{"formula": "NbRuRhAl", "sg": "P4mm", "case": "(110) surface, 4.2 Å film", "xc": "DFT (r2SCAN)", "work function [eV]": 4.54}
{"formula": "Ba2 O6 Ti1 Zr1", "sg": "P4mm", "case": "niobium atom occupying a zirconium lattice site (Nb_Zr), 1 out of 4", "xc": "PET-OMat-S+D3(BJ) (machine-learned potential)", "substitution energy [eV]": 2.38}
{"formula": "Ge1 Nb1 Pt1", "sg": "Pnma", "case": "(001) surface plane, slab thickness = 7.5 Å", "xc": "DFT (r2SCAN)", "mean distance to the nearest neighbour [Å]": 2.554, "distance between the film's outermost nuclei [Å]": 6.240, "shortest distance between two atoms [Å]": 2.446}
{"formula": "CdI2-type stannic selenide", "xc": "HISS", "calculated band gap [eV]": 1.49, "lab value": "band gap = 1.02 eV"}
{"formula": "Gd2 Nb2 O7 P1", "sg": "P1", "case": "pair in the middle configuration", "xc": "DFT (r2SCAN)", "remark": "doubtful: it includes the strain energy of another functional's geometry", "interaction energy of the pair (negative for attraction) [eV]": -3.676}
{"formula": "Co5 Pd2 Pt3", "sg": "P4/mmm", "case": "iron atom occupying a cobalt lattice site (Fe_Co) (next to 4 Co and 8 Pt), Fe doping level: 4%", "xc": "DFT (r2SCAN)", "density of states within about 0.4 eV of the Fermi level [states/eV per atom]": 0.845, "spin polarisation near the Fermi level [%]": -65.51, "net spin moment of the cell [μB]": 61.3, "largest spin moment on one atom [μB]": 3.285}
{"formula": "Mg2 Te7 Zn5", "sg": "Imm2", "case": "aluminum atom occupying a zinc lattice site (Al_Zn) (site 2 of 3), 1 out of 10", "xc": "hybrid DFT (HSE06)", "calculated widest gap near the Fermi level [eV]": 2.151, "calculated gap between filled and empty levels [eV]": 0.000}
{"formula": "Cs2Cu6S2TeSe", "sg": "Cm", "xc": "hybrid DFT (HSE06)", "remark": "doubtful: it relaxed to a cell whose proportions differ from the given one's by over 8%", "volume [Å³ per atom]": 31.3}
{"formula": "CuGaSn2O6", "sg": "R3", "xc": "DFT (r2SCAN)", "lattice constant a [Å]": 5.311, "lattice constant c [Å]": 13.88}
{"formula": "B1 scandium monoselenide", "case": "boron atom occupying a selenium lattice site (B_Se), 1 out of 16", "xc": "DFT (PBEsol)", "density of states within about 0.4 eV of the Fermi level [states/eV per atom]": 0.566}
{"formula": "1T-titanium disulphide", "case": "iron atom occupying a titanium lattice site (Fe_Ti), Fe doping level: 25%", "xc": "PBEsol+SOC", "remark": "doubtful: the moment doesn't fit the electron count, so bands are partly filled on this k-mesh", "calculated gap between filled and empty levels [eV]": 0.000}
{"formula": "Se2 Te1 Zn3", "sg": "I-4m2", "case": "(100) surface plane, slab thickness = 4.1 Å", "xc": "r2SCAN+SOC", "electron affinity [eV]": 3.18}
{"formula": "YNiCuZn", "sg": "R3m", "xc": "rMS-RPBEl", "remark": "doubtful: it includes the strain energy of another functional's geometry", "formation energy [eV per atom]": -0.31}
{"formula": "Hf2 N3 Sc1", "sg": "P-3m1", "xc": "DFT (r2SCAN)", "formation energy [eV per atom]": -2.04}
{"formula": "rhombohedral bismuth iron oxide", "case": "tellurium atom occupying a bismuth lattice site (Te_Bi), 1 out of 6", "xc": "DFT (PBEsol)", "remark": "doubtful", "net spin moment of the cell [μB]": 0.396, "largest spin moment on one atom [μB]": 3.529}
{"formula": "YRhNiB2C", "sg": "I-4m2", "case": "(100) surface, 5.4 Å film", "xc": "DFT (r2SCAN)", "mean distance to the nearest neighbour [Å]": 1.857, "distance between the film's outermost nuclei [Å]": 3.703, "shortest distance between two atoms [Å]": 1.444}
{"formula": "BaY2O4", "sg": "Fd-3m", "xc": "M06-2X", "calculated widest gap near the Fermi level [eV]": 7.173, "calculated gap between filled and empty levels [eV]": 7.173}
{"formula": "As2 Ga7 P4 Sb1", "sg": "Cm", "case": "neutral gallium monovacancy (V_Ga) (site 7 of 7), 42-atom supercell, referenced to the pure elements", "xc": "DFT (PBEsol)", "remark": "doubtful", "formation energy [eV]": 3.94}
{"formula": "Ag1 Ca6 Pd5", "case": "(010) surface slab, around 15 Å thick, {110} surface in the parent cubic setting, substitutional La on the outermost Ca sites", "xc": "DFT (r2SCAN)", "density of states within about 0.2 eV of the Fermi level [states/eV per atom]": 0.602}
{"formula": "corundum-type indium sesquioxide", "sg": "R-3c", "case": "copper atom occupying an indium lattice site (Cu_In), Cu doping level: 25%", "xc": "DFT (r2SCAN)", "net spin moment of the cell [μB]": 2, "largest spin moment on one atom [μB]": 1.017}
{"formula": "C6 Si5 Sn1", "sg": "Pmm2", "case": "neutral carbon monovacancy (V_C) (site 1 of 4), 72 atoms per supercell", "xc": "DD-PBE0", "calculated widest gap near the Fermi level [eV]": 0.927, "largest spin moment on one atom [μB]": 0.037}
{"formula": "Cu2 Sb1 Ti1", "sg": "P4/mmm", "xc": "hybrid DFT (HSE06)", "density of states within about 0.4 eV of the Fermi level [states/eV per atom]": 0.352}
{"formula": "Co1 La1 O6 Po1", "sg": "P312", "xc": "DFT (PBEsol)", "elastic constant C33 [GPa]": 169.9, "elastic constant C44 [GPa]": 56.80, "Poisson's ratio (Hill average)": 0.332, "longitudinal speed of sound in a polycrystal [km/s]": 5.537, "transverse speed of sound in a polycrystal [km/s]": 2.777, "elastic Debye temperature [K]": 389.4}
{"formula": "C1 Ga1 Hf2", "sg": "R-3m", "xc": "PET-MAD-S 1.6 (machine-learned potential)", "shear modulus (Hill average) [GPa]": 95.16, "Young's modulus (Hill average) [GPa]": 231.7, "elastic constant C11 [GPa]": 297.2, "elastic constant C12 [GPa]": 65.47, "elastic constant C13 [GPa]": 48.43, "elastic constant C33 [GPa]": 311.9}
{"formula": "Al1 Ca2 Rh3 Si4", "sg": "P-4m2", "case": "neutral rhodium monovacancy (V_Rh) (5-fold site), 30 atoms per supercell", "xc": "r2SCAN+SOC", "density of states within about 0.4 eV of the Fermi level [states/eV per atom]": 0.438}
{"formula": "Fe4 Ni1", "sg": "R-3m", "xc": "MACE-MPA-0 (machine-learned potential)", "elastic constant C11 [GPa]": 197.5, "elastic constant C12 [GPa]": 80.02, "elastic constant C13 [GPa]": 56.06, "elastic constant C33 [GPa]": 250.1, "elastic constant C44 [GPa]": 25.93}
{"formula": "Ca2 Pt6 Si3", "sg": "P31m", "case": "neutral platinum monovacancy (V_Pt) (10-fold site), 33-atom supercell, referenced to the pure elements", "xc": "hybrid DFT (HSE06)", "remark": "doubtful: it includes the strain energy of another functional's geometry", "formation energy [eV]": 1.72}
{"formula": "Br3 Cs1 In1", "sg": "Fm-3m", "xc": "HISS", "calculated band gap [eV]": 1.85}
{"formula": "Ag4 Sc5 Zn1", "sg": "P4/mmm", "case": "(101) surface plane, slab thickness = 13.2 Å", "xc": "hybrid DFT (HSE06)", "calculated band gap [eV]": 0.00}
{"formula": "MgLaCu2", "case": "(10-10) film, about 8 Å thick", "xc": "DFT-LDA", "calculated band gap [eV]": 0.00}
{"formula": "InAl2As3", "sg": "Pmn21", "case": "(100) surface, 4.1 Å film", "xc": "DFT (r2SCAN)", "electron affinity [eV]": 3.59}
{"formula": "S3 Te2 Zn5", "sg": "R3m", "case": "bismuth atom occupying a sulfur lattice site (Bi_S) (site 3 of 3), 1 out of 12", "xc": "DFT (r2SCAN)", "substitution energy [eV]": 3.14}